HSE06 gives GdSeF [P4/nmm, tetragonal] a computed band gap of 1.50 eV.
HSE06 gives Hf2TaIrO8 [Cmm2, orthorhombic] a computed band gap of 2.29 eV.
r²SCAN predicts that ordered Ga2.5Al0.5As2Bi [P3m1, trigonal] (at the lattice parameters of Ga5AlAs4Sb2) has a computed band gap of 0.00 eV.
HISS gives δ-AuSn [P63/mmc] (+2% uniaxial strain along [1-100]) a computed band gap of 0.00 eV. Measurements on unstrained AuSn (B8_1, P63/mmc) find a band gap of 0 eV (a metal, no gap).
LDA predicts that Zr5Zn [P-62m] has a computed band gap of 0.00 eV.
HISS+SOC predicts that PtAu2 [P-3m1, trigonal] has a computed band gap of 0.00 eV.
HLE17 gives ZrSnO4 [Cmmm] a computed band gap of 2.62 eV.
HSE06 predicts that AgAuSb [P4/nmm, tetragonal] has a computed band gap of 0.00 eV.